Simulation summary

Crystal & Space group & System & Method & Remark & Result \\
\hline
rhombohedral PdAu12In6 & R-3 & (0001) face, 8.0 Å film & r2SCAN+SOC & - & specific surface energy 0.54 J/m^2 \\
Ga2PSb & I-42d & (110) surface, 4.1 Å film & r2SCAN+D3(BJ) & - & specific surface energy 0.66 J/m^2 \\
MgIrP & P31m & neutral O interstitial, 27-atom cell & r2SCAN & - & maximum displacement of a host atom from its unrelaxed position 0.610 Å \\
Sr2PtSn6 & P-3m1 & (0001) surface, 12.0 Å film & LDA & doubtful & density of states N(E) averaged over approximately E_F ± 0.2 eV 0.573 states/eV per atom \\
W3B & Cmcm & (010) surface, 9.2 Å film & r2SCAN & - & work function 5.04 eV \\
trigonal Rb2LiCrBr6 & P-3m1 & (10-10) face, 18.9 Å film & HSE06 & - & magnetic moment 0.30 μB/atom \\
monoclinic Y2Sc5AlN8 & C2/m & phosphorus-for-nitrogen substitution (next to 4 Sc and 2 Y), 1 in 16 & r2SCAN & - & lattice parameter a 10.22 Å; b-axis lattice constant 4.661 Å; c-axis length 9.395 Å; average distance from the dopant site to its 6 nearest neighbors 2.483 Å; per-atom volume change ΔV/V_0 4.054 % \\
tetragonal Ag2Cu3 & P4/nmm & - & GAM & - & density of states N(E) averaged over approximately E_F ± 0.2 eV 0.300 states/eV per atom \\
orthorhombic CaLa2Cu4Si4 & Immm & - & r2SCAN & - & lattice parameter a 4.134 Å; b-axis lattice constant 4.243 Å; c-axis length 23.88 Å \\
Ga8N3As4Sb & P3m1 & Si substituting for As (site 2 of 4), 25% Si & HSE06 & - & density of states N(E) averaged over approximately E_F ± 0.4 eV 0.116 states/eV per atom \\
BaPd2Ga & Pmmn & (100) surface, 8.7 Å film & r2SCAN+SOC & - & work function 3.04 eV \\
A15 Mo3Pt & - & aluminum-for-platinum substitution, 1 in 8 & GAM & - & ΔE_sub -0.79 eV \\
L12 VRh3 & - & sodium-for-vanadium substitution, 1 in 8 & r2SCAN & - & ΔE_sub 2.58 eV \\
trigonal TaMo3S7Te & P3m1 & - & GAM & - & density of states N(E) averaged over approximately E_F ± 0.4 eV 0.286 states/eV per atom \\
tetragonal AgLiCdSiS4 & I-4 & - & optB86b-vdW & - & median optical excitation energy 5.915 eV \\
CaIr2B2 & Fddd & (010) surface, 4.6 Å film & vdW-DF-cx & - & work function 4.06 eV \\